Calculated properties

Q: What does RPBE give for a single V adatom on Co(0001) (remark: the same calculation in r2SCAN+rVV10 missed its lab check on barriers; functionals disagree on its spin)?
A: The hopping barrier along the easiest diffusion direction is 0.202 eV.

Q: What does r²SCAN+rVV10 give for a zero-bias (short-circuit) capacitor with Mo(110) contacts on both sides of a P21/c ZrO2(001) layer (8 cation planes thick, clamped to the polar phase's lattice, twofold axis a along the polar phase's long axis, bcc Mo strained to fit the film, abrupt single-domain model, at the wider of its two interfaces) (remark: not checked against measurements; the film reconstructed here)?
A: The interfacial separation (outermost film cations to first electrode plane) is 2.76 angstrom, the first-layer buckling of the electrode is 0.30 angstrom, the areal Bader charge density of the nearer half of the electrode is 1.54 e/nm², the ⟨q_Bader⟩ of the film's outermost O atoms is -1.28 e and the maximum O–cation rumpling at the film's termination (positive for O outward) is 1.29 angstrom.

Q: What does PBEsol on r²SCAN+rVV10 geometries give for a free-standing (001) film of 6 cation layers cut from polar orthorhombic (Pca21) Hf0.5Zr0.5O2 (polar axis c, Hf and Zr in alternate planes, 1×2 cell, with 2 × (OH⁻ added on the positive face and H⁺ added on the negative face), doped with 1 Ti for Hf per 53 Å² cell, dopants in the outermost cation layer at the polarization's positive face) (remark: not checked against measurements; sensitive to the arrangement of H)?
A: The doping-induced change in the vacuum level difference (positive polar surface minus negative polar surface) is -0.09 eV.

Task: estimate the DFT (r2SCAN) result for an O atom (of a hydroxyl; neighbours Ga at 2.06 Å (which has 5 O), Zn at 2.09 Å (5 O), Zn at 2.10 Å (4 O); H at 0.992 Å; 0.99 Å from the defect) at interstitial H (charge -1; as a hydroxyl; nearest metals Zn at 2.5 Å, Ga at 2.5 Å, In at 2.8 Å, Zn at 2.8 Å and In at 3.0 Å) in amorphous In-Ga-Zn-O (In:Ga:Zn = 2:2:1) (remark: such values missed their lab check; a learned potential made the glass; metals trap two of the electrons, and in HSE06 such forms are almost never as stable as charge +1).
Answer: ¹⁷O quadrupole coupling constant (C_Q) -4.39 MHz and ηQ 0.30

Task: estimate the DFT (PBEsol) result for wurtzite-structure AlN with 16.7% of its cation sites occupied by Y ((0001) thin film under +3% biaxial strain, one quasirandom Al40Y8N48 supercell) (remark: not checked against measurements).
Answer: lattice constant a 3.327 angstrom and lattice parameter c 4.933 angstrom

Task: estimate the harmonic transition-state theory on r²SCAN+rVV10//rev-vdW-DF2 result for CH2CH* → C2H2* + H* on Al/Ir-terminated IrAl(110) (remark: the same calculation in rev-vdW-DF2 missed its lab check on barriers).
Answer: log10(kf/s⁻¹) at 200 °C 8.7, log10(kf/s⁻¹) at 300 °C 9.5, log10(kf/s⁻¹) at 400 °C 10.0 and base-10 logarithm of the per-site reverse rate constant in s⁻¹ at 300 °C and unit coverages 2.1

Task: estimate the PBE0-D3(BJ) result for gaseous AlH3(OH2).
Answer: shortest Al–H bond distance between the central atom and a ligand 1.590 angstrom, longest center-to-ligand Al-H distance 1.601 angstrom, Al-O bond length (central atom to ligand) 2.033 angstrom, intrinsic atomic orbital partial charge on the central aluminum 0.60 e and net atomic charge of the central aluminum atom by Bader partitioning 2.28 e

Q: What does DD-PBE0 on HSE06 geometries give for the nitrogen–hydrogen complex (N_{O}–H_{i}) in sinoite (disilicon dinitride oxide) (charge -1, spin 1/2, about Cs symmetry, nucleus: Si with 1 O at 1.63 Å and 3 N at 1.71 to 1.73 Å, 3.02 Å from the atom with the most spin, mean of 2 alike) (remark: this charge is never the stable one; the isotropic part lacks core polarization)?
A: The ²⁹Si Fermi contact term is -50.0 MHz and the anisotropic ²⁹Si hyperfine constant b (A∥ = a + 2b) is -2.26 MHz.

Task: estimate the PBEsol + Landauer transport result for the CsCl-type RuAl Σ3 (112)[1-10] symmetric tilt boundary with Co replacing Ru (GB solute coverage = 2.29 atoms nm⁻²) (remark: the same calculation in r2SCAN missed its lab check on pure metals' clean boundaries; what a magnetic solute adds depends strongly on the functional; the functionals differ on the solute's moment; may not be converged).
Answer: RA_↑ 1.75 fΩ m² and specific resistance of the spin-down channel 1.37 fΩ m²

Q: What does transition-state theory on r²SCAN+rVV10 give for the reaction [C4H7O]* + Ru(chd)(CO)3 → [C4H7O]Ru(chd)(CO)2* + CO (Ru(chd)(CO)3 = tricarbonyl(1,3-cyclohexadiene)ruthenium) at a full inhibitor layer of butanal (bound by butanal → C4H7O* + ½ H2; 3.8 per nm²), less one molecule per cell, on bare ruthenium(0001) (in-plane cell area 1.57 nm², pressure of the gas 10 Pa) (remark: not checked against measurements; from a constrained structure, not a true saddle; the top may be a constrained point on the way into the layer; with estimated vibrations)?
A: The log10 of the prefactor of the reaction from the adsorbed state in s⁻¹ at 250 °C is 14.9 and the log10(k/s⁻¹) from the adsorbed state at 250 °C is 6.9.

Task: estimate the DFT (r2SCAN) result for sulfur at the Σ5 (210)[001] symmetric tilt grain boundary in fcc iridium (most stable interstitial site, solute coverage of 1 atom per 0.83 nm²) (remark: this method missed its lab check).
Answer: impurity segregation energy with respect to the substitutional position in bulk Ir (negative = attractive) -1.52 eV

Q: What does ωB97M-V without VV10//ωB97X-D3(BJ) give for gaseous SnCl3(OPh) (name: trichloro(phenoxo)tin)?
A: The dipole moment is 1.16 D.

Q: What does B3LYP-D4/C-PCM give for the second transition state in the aqueous cleavage of the Ge-H bond of GeH(GeH3)F-H (a cluster model of germanium) by F⁻ (3 further explicit waters, etchant at 1 mol/L, associative path; at this point: Ge-H breaks and H transfer)?
A: The internuclear distance of the scissile Ge–H bond to the leaving group is 2.123 angstrom and the magnitude of the imaginary wavenumber is 478 1/cm.

Task: estimate the LC-ωPBE-D3(BJ)/SMD//B3LYP-D4 result for the aqueous cleavage of the Si-N bond of Si(OH)3-NHSiH3 (a cluster model of silicon nitride) by HO2⁻ (keeping its O-O bond) (3 further explicit waters, etchant at 1 mol/L, associative path) (remark: this method missed its lab check).
Answer: Gibbs free energy of the reactant complex relative to the separated reactants at 25 °C -12.7 kJ mol⁻¹, Gibbs free energy change at 25 °C from the separated reactants to transition state 1 (Si-O bond-forming step) 36.6 kJ mol⁻¹, ΔG of the first intermediate (adduct) vs. separated reactants at 25 °C 12.7 kJ mol⁻¹, relative Gibbs energy of TS2 (hydrogen transfer, 25 °C, separated reactants as zero) 39.1 kJ mol⁻¹, ΔG of the second intermediate vs. separated reactants (adduct, 25 °C) 25.2 kJ mol⁻¹ and relative Gibbs energy of the third transition state (hydrogen transfer, 25 °C, separated reactants = 0) 29.6 kJ mol⁻¹

Task: estimate the DD-PBE0 on HSE06 geometries result for arsenic on the gallium site in ZB gallium arsenide (charge +1, spin 1/2, about Td symmetry, nucleus: As with 4 Ga at 2.45 to 2.46 Å, 3.94 Å from the atom with the most spin, mean of 12 alike).
Answer: arsenic-75 quadrupolar coupling constant CQ 9.37 MHz and site spin magnetisation (Voronoi-cell integration) 0.010 electrons

Q: What does r²SCAN+rVV10 give for the etch step (*O)3Si(CF3) + HCl(g) → (*O)2SiCl(CF3) + *OH (HCl breaking the Si-O back bond) on (101)-oriented α-cristobalite SiO2 with 4.9 single surface silanol groups per square nanometer (1.63 nm² supercell) (remark: charges from the smooth valence density)?
A: The net atomic charge of the reacting O in the TS from Bader analysis is -1.56 e, the net atomic charge of the reacting Si in the TS from Bader analysis is 3.08 e, the net atomic charge of the reacting Cl in the TS from Bader analysis is -0.67 e and the net atomic charge of the reacting H in the TS from Bader analysis is 0.63 e.

Task: estimate the DFT (r2SCAN) result for tetragonal niobium trialuminide (NbAl3) (I4/mmm, #139).
Answer: a 3.831 angstrom and c 8.570 angstrom

Q: What does DFT (LDA) give for perovskite SrTiO3 with 1 La for Sr and 1 Ga for Ti in 8 formula units (one quasi-random cell, stress-free, space group P1, pseudocubic axes a ≤ b ≤ c) (remark: not checked against measurements; functionals disagree on how polar it is; omits the quantum motion that keeps real SrTiO3 non-polar; includes local shifts around the defects)?
A: The polar displacement parallel to a averaged over titanium sites is 0.002 angstrom, the average b-axis polar displacement of titanium atoms is 0.004 angstrom and the average polar shift of Ti in the c direction is 0.004 angstrom.

Task: estimate the transition-state theory on rev-vdW-DF2//r²SCAN+rVV10 (no better than guessing on published processes) result for the initial uptake of RuO4 after the inhibitor butanethiol (100 Pa; a layer with a one-molecule gap in each cell wherever it stays) on bare Cu(111) versus methylated amorphous SiO2 (a model of SiOCH), with 2.8 Si-CH3 and 1.4 OH per nm² (precursor at 10 Pa) (remark: this method missed its lab check on sticking probabilities; first steps on ideal surfaces, not a film's selectivity; one patch of a glass that a learned potential made; the slab may have a lower form; this approach missed its lab check on selectivity; uptake on Cu(111) may be too high; uptake on SiOCH may be too low).
Answer: log10 of the ratio of the uptake rate on Cu(111) to that on SiOCH at 150 °C 13.8 and log10 of the ratio of the uptake rate on Cu(111) to that on SiOCH at 250 °C 11.9

Q: What does TASK on r²SCAN geometries give for GaAs (F-43m) with Sn on 6.25% of the Ga sites (1.4×10²¹ cm⁻³) (periodic array of neutral dopants, at the undoped r2SCAN lattice, no spin-orbit coupling) (remark: not checked against measurements)?
A: The L-valley energy relative to the conduction band minimum in the undoped host is 0.340 eV and the doping-induced shift of the L valley relative to the conduction band edge is 0.015 eV.

Task: estimate the r²SCAN+rVV10 result for a C atom (bonded to 3 H and N; one of 3 alike) of intact adsorbed NMe3 on hydroxylated m-HfO2(-111) slab with 2.3 singly coordinated and 2.3 bridge-bonded OH groups per nm² of surface (θ = 0.76 nm⁻²).
Answer: shortest C–H bond 1.09 angstrom, longest C-H bond distance 1.10 angstrom, internuclear distance of the carbon-nitrogen bond 1.48 angstrom and vertical position with respect to the top non-H surface atom prior to adsorption 1.1 angstrom

Q: What does rev-vdW-DF2 give for the elementary step SiH3OCH(CH2N(CH3)2)(CH3)* → SiH2OCH(CH2N(CH3)2)(CH3)* + H* on NiSi(111) with mixed Ni/Si termination (remark: not checked against measurements)?
A: The reaction energy with each species adsorbed separately is -1.14 eV.

Q: What does rev-vdW-DF2 give for MgCp2 adsorbed on bare θ-TaN(0001), ending in Ta (non-dissociative adsorption, θ = 1.12 nm⁻²) (remark: the same calculation in r2SCAN+rVV10 missed its lab check; partly dissociated, with a bond stretched by over 18%; the surface is metastable, as it has a lower form; at best metastable, as a reacted form is lower in r2SCAN+rVV10)?
A: The binding energy to the surface (negative if bound) is -3.30 eV.

Q: What does HSE06-D3(BJ)//r²SCAN+rVV10 give for the reaction C2H3O2* + H2 → AcOH + H* at a full inhibitor layer of acetic acid (bound by AcOH + OH* → C2H3O2* + H2O; 5.6 per nm²) on Cu2O(100) surface bearing 5.6 bridging OH groups per nm², representing the native oxide of copper (1.43 nm² surface unit cell) (remark: r2SCAN+rVV10 missed its lab check on layers' densities and losses; a lower path may exist; the reference surface relaxed to a lower form)?
A: The activation energy from the adsorbed state is 0.78 eV and the transition-state energy relative to the separated reactants is 0.74 eV.

Task: estimate the DFT (r2SCAN) result for selenium incorporated on the oxygen sublattice in monoclinic IGZO (InGaZnO4) (P2/m, #10) (no cation disorder, O site with first shell of 2 Ga + 2 Zn at mean distance 2.03 Å, net spin moment 0 μB in charge state +2 and 1 μB in charge state +1) (remark: one charge is never the lowest (negative U); one vibration describes it poorly; such values missed their lab check).
Answer: effective vibrational energy ħΩ of the charge +2 state along the +2/+1 configuration coordinate 29 meV and effective vibrational energy ħΩ of the charge +1 state along the +2/+1 configuration coordinate 19 meV

Task: estimate the transition-state theory on rev-vdW-DF2//r²SCAN+rVV10 result for the reaction Ru(dmbd)(CO)3 → C9H9O3Ru* + H* (dissociative adsorption; dmbd = 2,3-dimethylbutadiene) on Pt(111), with a quarter layer of O in fcc hollows (2×2) (surface cell area 1.07 nm²) (remark: r2SCAN+rVV10 missed its lab check on barriers; a higher saddle may lie on the way; its electronic state is in doubt).
Answer: log10 k (s⁻¹) for barrier crossing from the adsorbed state, 100 °C -2.7, log10 k (s⁻¹) for barrier crossing from the adsorbed state, 200 °C 0.7, log10 k (s⁻¹) for barrier crossing from the adsorbed state, 300 °C 2.9 and log10 k (s⁻¹) for barrier crossing from the adsorbed state, 400 °C 4.5

Task: estimate the ωB97M-V//ωB97X-D3(BJ) result for gaseous GaHCl2 (name: dichlorohydridogallium).
Answer: Ga 4p weight in the excess-electron MO of the relaxed anion 38 %, Ga 4s weight in the excess-electron MO of the relaxed anion 26 %, Cl 3p weight in the excess-electron MO of the relaxed anion 18 %, H 1s weight in the excess-electron MO of the relaxed anion 10 %, weight of the relaxed anion's excess-electron orbital outside the span of the occupied free-atom shells 7 % and root-mean-square radius of the excess electron's orbital at the optimized anion geometry 2.0 angstrom

Q: What does r²SCAN+rVV10 give for TiO2:Al,Ta (rutile, 1 Al_Ti + 1 Ta_Ti in 8 f.u.) (film orientation: (101), in-plane lattice: clamped to RuO2, space group: P1, configuration: lowest in energy found) (remark: not checked against measurements; for one orientation of the dopants)?
A: The mean bond distance around Ti is 1.944 angstrom, the smallest nearest-neighbor distance around Ti is 1.846 angstrom, the CN_eff(Ti) is 5.9, the largest Ti displacement magnitude u_max from ideal positions is 0.15 angstrom, the mean bond distance around Al is 1.910 angstrom and the smallest nearest-neighbor distance around Al is 1.883 angstrom.

Q: What does ωB97X-D3(BJ) give for gaseous ZrOI (name: iodooxozirconium)?
A: The Zr Hirshfeld charge is 0.65 e, the O Hirshfeld charge is -0.45 e, the I Hirshfeld charge is -0.20 e, the net Hirshfeld spin population at the Zr site is 0.98, the net Hirshfeld spin population at the O site is 0.00 and the net Hirshfeld spin population at the I site is 0.02.

Task: estimate the HISS result for the self-trapped-hole peroxide state (q = +2) in a-In-Ga-Zn-O with In:Ga:Zn = 1:3:6 (on atoms within a few Å of an O site at the top of the valence band, originally bonded to Ga at 1.87 Å, Zn at 1.94 Å, Zn at 1.95 Å, Zn at 2.24 Å, Fermi level at the conduction band minimum, against the perfect film) (remark: a learned potential made the glass; not checked against measurements, and a related check on crystals missed; one site in one model).
Answer: E^f (q = +2) 4.56 eV

Q: What does RPBE give for (11-24)[1-100] symmetric tilt grain boundary in hcp Ti (remark: not checked against measurements; the work of separation may be too high; may not be converged; may depend on the cell's size; the boundary is a wide layer)?
A: The work of separation per unit area is 3.37 J m-2.

Q: What does optB88-vdW//r²SCAN+rVV10 give for HfCl4 adsorbed on a full inhibitor layer of butanal (bound by butanal → C4H7O* + H*; 3.8 per nm²) on clean (001) surface of C54-TiSi2 (1.57 nm² surface unit cell) (remark: not checked against measurements; the inhibitors move aside, over an unknown barrier; the slab has a lower form)?
A: The molecular E_ads, negative for exothermic adsorption is -1.70 eV.